First-principles data

With r²SCAN+rVV10, we obtain for Fe$_2$Ni$_2$PdPt(110) surface [P4/mmm] (11.1 Å thick layer) an E$_{vac}$ − E$_F$ of 4.8 eV.
Calculations on FeRu3Zn12 [Amm2] with DFT (PBEsol) yield a density of states N(E) averaged over approximately E$_F$ ± 0.4 eV of 0.419 states/eV per atom, a spin polarisation in the vicinity of the Fermi level of -11.28 %, a largest atomic spin magnetic moment of 1.997 μB and a ΔE$_{mix}$ vs. I4/mmm RuZn$_3$ and I4/mmm FeZn$_3$ of -3.101 meV/atom.
With r2SCAN meta-GGA, we obtain for GePrRu [P4/nmm] a formation energy per atom of -0.8 eV/atom.
With HSE06 hybrid DFT, we obtain for a neutral indium monovacancy (site 2 of 2) in InO$_3$Sc [R3] (calculated in a cell of 40 atoms) a mean outward NN displacement Δr around the defect of 0.179 Å and a maximum displacement of a host atom from its unrelaxed position of 0.188 Å.
Calculations on Ag$_2$Mg$_3$Rh [P4/mmm] with vdW-DF3-opt1 yield a density of states N(E) averaged over approximately E$_F$ ± 0.4 eV of 0.315 states/eV per atom.
Calculations on Hg$_2$MgTe$_4$Zn [R3m] with PET-MAD-S 1.6 (machine-learned potential) yield a K$_0$ of 40 GPa.
With DFT (PBEsol), we obtain for CaMgSb$_2$(100) surface [Pmmn] (8.7 Å thick layer) a specific surface energy of 0.7 J m⁻².
With DFT-LDA, we obtain for a neutral sulfur monovacancy in In$_2$Pd$_3$S$_2$ [R-3m] (calculated in a cell of 28 atoms) a density of states N(E) averaged over approximately E$_F$ ± 0.4 eV of 0.476 states/eV per atom.
Calculations on a neutral oxygen monovacancy (1-fold site) in AsClNbO$_5$Rb [P4/nmm] (calculated in a cell of 36 atoms) with DD-r²SCANH yield a calculated HOMO-LUMO gap of 3.709 eV, a M$_{tot}$ per cell of 2 μB and a largest atomic spin magnetic moment of 1.170 μB.
Calculations on CuSTeY(100) surface [P2$_1$/c] (12.4 Å thick layer) with vdW-DF yield an ionisation energy of 4.1 eV.
Calculations on C$_4$Hf$_2$NbW [C2/m] with DFT (PBEsol) yield a K$_0$ of 303 GPa.
With DFT (PBEsol), we obtain for the (10-10) surface of Ca3Mg3In2 [P-62m] (13.9 Å film) a calculated E$_g$ of 0.0 eV.